With PBE0-D3(BJ)//ωB97X-D3(BJ), we obtain for gaseous CoCp(CO)(SMe2) (name: carbonyl(cyclopentadienyl)(dimethyl sulfide)cobalt) (remark: a ground state's spin is unsure) an electronic energy difference (triplet minus singlet) of 0.15 eV.